Task: estimate the DFT (r2SCAN) result for In3NiSc4 (space group P4/mmm) (ferromagnetic (100) sheets with alternating magnetization).
Answer: total magnetic moment per atom 0.0 μB per atom

Q: What does DFT (PBEsol) give for Zn2Co3B2 (space group Cmmm)?
A: The total magnetic moment per atom is 0.2 μB per atom.

Q: What does WC give for ZnCo3Y4 (space group Pmm2) (biaxially strained by +1% in the (010) plane)?
A: The total magnetic moment per atom is 0.1 μB per atom.

Task: estimate the DFT (r2SCAN) result for ZnMn3Ca4 (space group Pmm2).
Answer: total magnetic moment per atom 1.5 μB per atom

Q: What does MS-B86bl give for Co3FeV2 (space group C2) (biaxially strained by +4.5% in the (001) plane) (remark: doubtful)?
A: The total magnetic moment per atom is 0.8 μB per atom.

Task: estimate the M06-SX result for Ba2UCrO6 (space group P4/mmm) (P4/mmm order with 67% unlike pairs).
Answer: total magnetic moment per atom 0.4 μB per atom

Task: estimate the hybrid DFT (HSE06) result for TiNb2Pb (space group P42/mmc).
Answer: total magnetic moment per atom 0.3 μB per atom

Task: estimate the hybrid DFT (HSE06) result for Ag2Au5Fe (space group I4/mmm).
Answer: total magnetic moment per atom 0.5 μB per atom

Q: What does PBEsol+U give for cubic potassium manganese trichloride?
A: The total magnetic moment per atom is 0.0 μB per atom.

Task: estimate the PBEsol+SOC result for Ga2Cu2Dy (space group I4/mmm).
Answer: total magnetic moment per atom 0.9 μB per atom

Task: estimate the DFT (PBEsol) result for AcFeO6I (space group P312).
Answer: total magnetic moment per atom 0.0 μB per atom

Task: estimate the DFT (PBEsol) result for FeGaCu2O4 (space group P-6m2) (under +0.75% shear between [1-100] and [0001]).
Answer: total magnetic moment per atom 0.1 μB per atom